[LDA on r2SCAN+rVV10 geometries] a shorted capacitor of polar (Pca21) Hf0.5Zr0.5O2 (001) between Mo(110) electrodes, 8 cation planes thick, ordered alloy, at -1% biaxial strain, bcc Mo strained to fit the film, abrupt single-domain model, polarization counted from cubic fluorite (remark: the same calculation in r2SCAN+rVV10 missed its lab check; includes any change in the interface's bonding): change in the interfacial barrier EC − EF on ferroelectric switching (P away from minus toward the electrode) = -0.18 eV